Simulation summary

r2SCAN ΔSCF on r2SCAN+rVV10 geometries predicts that an N atom (in C8H20HfN2; bonded to 2 C and Hf; one of 2 alike) of the adsorbed product of the step O-H* + O-Hf(NEt2)3* → (O)2Hf(NEt2)2* + HNEt2 (earlier: Hf(NEt2)4 binds at O-H and loses NEt2 as HNEt2) on amorphous SiO2 with 4.1 OH per nm² (coverage 0.69 per nm²) (remark: its lab check passed, but had no case like this; one small patch, and a learned potential made the glass; the surface is metastable, as it has a lower form; the product may have lower forms) has an E_B(N 1s) (adsorbate-free surface E_vac = 0, calibrated to one experimental line) of 402.71 eV.